## B14Se5 (Cm)
the Wannier-Mott model (on r2SCAN's masses and permittivity) results
exciton binding energy E$_b$ (Wannier–Mott model): 0.168 eV
Wannier-Mott exciton radius: 6.8 Å